| crystal | symmetry | method | result |
|---|---|---|---|
| Fe2CdTlCl8 | P1, triclinic | r2SCAN+U+rVV10 | spin splitting between the valence band edges 0.88 eV; energy of the other spin channel's band edge above the conduction band minimum 1.97 eV |
| NpCr2K2S6 | C2/m, monoclinic | r2SCAN meta-GGA | closest Cr–S contact distance 2.45 Å; closest Np–S contact distance 2.68 Å; closest K–S contact distance 3.12 Å |
| Pt9TiMg2 | P4/mmm, tetragonal | r2SCAN meta-GGA | compression modulus 222 GPa |
| InY3N | P6_3/mmc, hexagonal | r2SCAN meta-GGA | worst-axis resistivity scaling figure of merit ρ0 × λ 72.9 ×10⁻¹⁶ Ω m²; degree of spin polarization of the current 69 % |
| AsP3 | R3m, rhombohedral | r2SCAN + SOC | spin splitting of the valence band 0.00 meV; conduction-electron spin splitting 12 meV |
| Al7Mn5Hf | Imm2, orthorhombic | r2SCAN meta-GGA | hafnium electric field gradient (Vzz) 3.34 ×10²¹ V/m²; asymmetry parameter η of the Hf EFG tensor 0.55; size of the Hf NMR quadrupolar coupling CQ 272 MHz; highest zero-field quadrupole resonance frequency of the Hf nuclei 56.5 MHz |
| Ti5MnSb2 | I4/mcm | r2SCAN meta-GGA | Ti-projected spin moment magnitude from a calculation with spin-orbit coupling 0.34 μB; Mn-projected spin moment magnitude from a calculation with spin-orbit coupling 2.62 μB; total spin moment M_spin with spin–orbit coupling (SOC) 1.31 μB per formula unit |
| Ga4SrRaO8 | Imm2, orthorhombic | r2SCAN shifted to the HSE06 gap | real part of the refractive index for E ∥ a at 589 nm 1.78; refractive index along the b axis at 589 nm 1.81; refractive index along the c axis at 589 nm 1.80 |
| Sn2BaO3 | C2/c, monoclinic | r2SCAN meta-GGA | shear modulus of elasticity 18.2 GPa; Young's modulus E 48.0 GPa; ν 0.32; density ρ 5.59 g/cm3; hydrostatic bulk modulus 42.5 GPa; universal anisotropy index A^U 0.59 |
| RuBa2TlO6 | C2/m, monoclinic | r2SCAN meta-GGA | electron DOS mass mde 0.33 m_e; CB effective density of states at 300 K 4.9e+18 cm^-3; spacing of the two lowest conduction bands in the spin channel of the CBM 0.18 eV; effective mass of holes 4.3 m_e; m*_DOS,h 5.4 m_e; Nv at 300 K 3.1e+20 cm^-3 |
| AgCeTeS | R-3m, rhombohedral | HSE06 hybrid DFT | computed electronic band gap 2.24 eV |
| Sn2P5O15 | Pc | r2SCAN meta-GGA | average Bader charge of Sn 1.88 e; average Bader charge of P 3.88 e; average Bader charge of O -1.54 e |